Compound	System	Functional	Remark	log10 of the pseudo-first-order Eyring rate constant per bond in s⁻¹ at 80 °C and 1 mol/L etchant
aqueous cleavage of the Si-Br bond of Si(SiH3)3-Br (a cluster model of silicon after a halogen's etch) by water (helped by F⁻)	3 further explicit waters, etchant at 1 mol/L, associative path	PBE0-D3(BJ)/SMD//B3LYP-D4	this method missed its lab check; the change with temperature is unreliable; rough, as its top isn't a saddle	7.2
aqueous Si-Ge scission with HF₂⁻ as the etching species (SiH₂(GeH₃)-GeH₃ cluster for SiGe)	1 further explicit water, etchant at 1 mol/L, associative path	r2SCAN-D4/SMD//B3LYP-D4	this method missed its lab check; the change with temperature is unreliable; a lower path may exist; with so few waters the barrier may be far off; ωB97M-V's barriers for Ge and SiGe are far above those from measured etch rates	-1.3